Computed values

crystal & symmetry & system & method & result \\
\hline
Co₃Ga₂Mo & P4/mmm, tetragonal & - & r2SCAN meta-GGA & ħω_p (intraband, unscreened) 4.16 eV; lowest principal unscreened plasma frequency 2.98 eV; lowest plasmon frequency 15.32 eV; fraction of incident sunlight absorbed by an opaque specimen 43 %; daylight transmission at 10 nm thickness 21 %; width of the hyperbolic frequency range 0.00 eV \\
CeO₆SbV & P3̄1c, trigonal & 121Sb nuclear gamma resonance (NGR) spectrum & r2SCAN meta-GGA & Sb Mössbauer isomer shift with respect to InSb 7.69 mm/s; eQV_zz(Sb) -1.40 mm/s; V_zz(Sb) 3.19 ×10²¹ V/m²; electric field gradient asymmetry η at the antimony nucleus 0.00 \\
O₆PdSb₂ & P321, trigonal & - & r2SCAN meta-GGA & formation energy -1.14 eV atom⁻¹ \\
Cr₃GaS₅ & P1, triclinic & - & r2SCAN meta-GGA & stiffness matrix element C24 8.0 GPa; stiffness matrix element C25 1.0 GPa; stiffness matrix element C26 1.1 GPa; stiffness matrix element C34 7.7 GPa; stiffness matrix element C35 0.8 GPa; stiffness matrix element C36 -0.5 GPa \\
AsPS₂Zr₂ & Imm2, orthorhombic & - & r2SCAN meta-GGA & average net Bader charge per Zr atom 1.96 e; average net Bader charge per As atom -0.72 e; average net Bader charge per P atom -0.96 e; average net Bader charge per S atom -1.12 e \\
Ag₂MgSb & I4/mmm, tetragonal & 121Sb nuclear gamma resonance (NGR) spectrum & r2SCAN meta-GGA & Sb Mössbauer isomer shift with respect to InSb -1.11 mm/s; eQV_zz(Sb) -12.81 mm/s; V_zz(Sb) 29.2 ×10²¹ V/m²; electric field gradient asymmetry η at the antimony nucleus 0.00 \\
SrCe3Ti4O12 & Pm & - & r²SCAN+U & shortest Ti–O bond length 1.95 angstrom; shortest Ce–O bond length 2.41 angstrom; shortest Sr–O bond length 2.50 angstrom \\
bismuth trioxide & Pbcn, orthorhombic & - & r²SCAN + SOC & magnitude of the valence-band spin splitting 0.00 meV; α (VB spin splitting) 0.00 eV Å; spin-splitting energy ΔE (CB) 0.00 meV; spin-splitting coefficient α_CB 0.00 eV Å \\
Cl₆FrI & R3̄m, rhombohedral & - & r²SCAN+rVV10 shifted to the HSE06 gap & real part of the refractive index at 589 nm with the electric field perpendicular to c 2.42; refractive index n_c at 589 nm 2.49 \\
Cr₂Na₃SbTe₆ & C2/m, monoclinic & - & r²SCAN+rVV10 & absolute value of the spin moment μ_S at the Cr site (SOC included) 3.23 Bohr magnetons; total spin moment M_spin with spin–orbit coupling (SOC) 6.02 μB per formula unit \\
BaGdLiS₃ & Cmcm, orthorhombic & - & r2SCAN meta-GGA & calculated E_gap 2.28 eV \\
Ga₂NbRh & P4/mmm, tetragonal & - & r2SCAN meta-GGA & incompressibility 182 GPa \\